oxygen at the asymmetric (8 -9 1 5)/(4 -3 -1 -15) grain boundary with 86° misorientation in hexagonal close-packed ruthenium, lowest arrangement found, 1.93 solute atoms per nm² by r2SCAN (remark: not checked against measurements; the solute changed the boundary's structure) -> ΔE_seg averaged per solute atom, reference most stable site in bulk Ru (negative = bound) -2.76 eV